{"compound": "triclinic AlBiV₂O₈", "space_group": "P1̄", "method": "WC", "theoretical band gap [eV]": 1.9}